{"compound": "rhombohedral Pd₆Ga₈Al", "space_group": "R3̄", "method": "DFT-PBEsol", "computed band gap [eV]": 0.00}
{"compound": "Ta3Si2", "space_group": "P4/mbm", "method": "DFT-r2SCAN", "formation energy [eV per atom]": -0.59}
{"compound": "La3B2N4", "space_group": "Immm", "system": "(100) surface, 5.4 Å film", "method": "DFT-r2SCAN", "mean distance to the nearest neighbour [Å]": 1.764, "distance between the film's outermost nuclei [Å]": 3.950, "shortest distance between two atoms [Å]": 1.343}
{"compound": "tetragonal Zr₂TaFe", "space_group": "P4mm", "method": "DFT-PBEsol", "elastic constant C12 [GPa]": 89.18, "elastic constant C13 [GPa]": 117.4, "elastic constant C33 [GPa]": 153.1, "elastic constant C44 [GPa]": 55.69, "largest spin moment on one atom [μB]": 0.852, "Poisson's ratio (Hill average)": 0.352}
{"compound": "full-Heusler MnCu₂In", "system": "(110) facet, 8.6 Å film", "method": "DFT-r2SCAN", "density of states within about 0.2 eV of the Fermi level [states/eV per atom]": 0.446, "largest spin moment on one atom [μB]": 4.351}
{"compound": "tetragonal Sc₆Pd₂GaSn₃", "space_group": "I4mm", "method": "SevenNet-l3i5 (machine-learned potential)", "highest zone-centre vibration of the computed cell [cm⁻¹]": 227.2, "energy of mixing from Sc3PdGa2 and Sc3PdSn2 in the P4/mmm structure [meV/atom]": -3.424}
{"compound": "LaAg2Si2", "space_group": "I4/mmm", "system": "(100) surface, 8.5 Å film", "method": "HSEsol", "density of states within about 0.2 eV of the Fermi level [states/eV per atom]": 0.387}
{"compound": "orthorhombic Y₂PtSi", "space_group": "Amm2", "system": "(010) facet, 5.9 Å film", "method": "rev-vdW-DF2", "work function [eV]": 3.79}